Simulation summary

Within r2SCAN on HSE06 geometries, B on Ga's site next to Be on Ga's site in wurtzite GaN [P63mc] (charge 0, spin 1/2, about Cs symmetry, nucleus: Ga with 4 N at 1.94 to 2.00 Å, 2.81 Å from the atom with the most spin) is found to have a CQ(⁶⁹Ga) of -7.46 MHz and a Voronoi spin population of the atom of -0.003 electrons.

Within HSE06 hybrid DFT, a defect pair of a substitutional Fe impurity at the Ga site and a substitutional Ge impurity at the Ga site (Fe(Ga)–Ge(Ga)) in beta-gallium oxide (charge +1, spin 5/2, on the Ga site with 4 O at a mean 1.84 Å and the Ga site with 6 O at a mean 2.00 Å, about C1 symmetry, nucleus: Ga with 4 O at 1.83 to 1.86 Å, 3.28 Å from the atom with the most spin) is found to have a CQ(⁶⁹Ga) of 14.0 MHz, an asymmetry parameter η of 0.50, a Voronoi spin population of the atom of 0.006 electrons, a net s-electron spin within the atom's projector augmented-wave sphere of 0.001 electrons, a p contribution to the site's PAW-sphere spin magnetisation of 0.003 electrons and a Nd↑ − Nd↓ in the atom's PAW sphere of 0.003 electrons.